First-principles data

Compound & Symmetry & Functional & Remark & Energy of formation [eV/atom] \\
\hline
ordered Cs$_{0.25}$Rb$_{0.25}$K$_{0.5}$I & P2/m & WC & - & -1.90 \\
BaAgO$_{4}$ & P$\bar{1}$ & LDA & - & -1.31 \\
Hg4CdS5 & R3m & TM & doubtful: it includes the strain energy of another functional's geometry & -0.21 \\
PtAg$_{2}$ & Cmcm & HSE06 & doubtful: it includes the strain energy of another functional's geometry & -0.01 \\
NaLa2NbO6 & R3 & MACE-MPA-0 (machine-learned potential) & - & -3.11 \\
Rb3AgO2 & Ibam & r2SCAN & - & -0.97 \\
Cs$_{2}$RbAlF$_{6}$ & Fm$\bar{3}$m & r2SCAN & - & -3.44 \\
ordered In$_{0.5}$Ga$_{0.25}$Al$_{0.25}$Sb & P3m1 & PBEsol & - & -0.07 \\